Simulation summary

Task: estimate the GGA-PBEsol result for Al$_{\mathrm{Ga}}$ (site 2 of 3) in Ga$_4$PdSr$_2$Zn$_3$ (C222, No. 21) (1 out of 12).
Answer: density of states within about 0.4 eV of the Fermi level 0.431 states/eV per atom

Task: estimate the TASK result for ordered CdSn$_{0.5}$Ge$_{0.5}$PAs (C2, No. 5).
Answer: hole mass (harmonic mean over directions) 0.172 m_e

Task: estimate the HSE06 hybrid DFT result for Ga$_{\mathrm{In}}$ (site 1 of 2) in BIn$_4$Sb$_5$ (Cm, No. 8) (1 out of 12).
Answer: substitution energy -0.06 eV

Q: What does r2SCAN meta-GGA give for Al$_{\mathrm{Zn}}$ (site 2 of 3) in Hg$_3$S$_2$Se$_4$Zn$_3$ (P3m1, No. 156) (1 out of 12)?
A: The lattice constant a is 4.112 Å, the lattice constant c is 20.61 Å, the mean distance from the doped site to its 4 nearest neighbours is 2.448 Å and the change in volume per atom is 0.998 %.

Q: What does GGA-PBEsol give for Cd substituting for Zn (14-fold site) in Pd4Zn2GaSn (P4/mmm) (1 in 8)?
A: The density of states within about 0.4 eV of the Fermi level is 0.378 states/eV per atom.

Task: estimate the HSE06 hybrid DFT result for Ni$_{\mathrm{Pt}}$ in AuLa$_2$PtZn$_4$ (Amm2, No. 38) (1 out of 4).
Answer: substitution energy 1.70 eV

Task: estimate the HSE06 hybrid DFT result for CuLa$_3$O$_6$ (110) (P2/m, No. 10) (slab thickness = 6.3 Å).
Answer: calculated smallest direct gap 2.572 eV

Task: estimate the GGA-PBEsol result for EuHgPb (P6$_3$mc, No. 186).
Answer: volume 27.8 Å³ per atom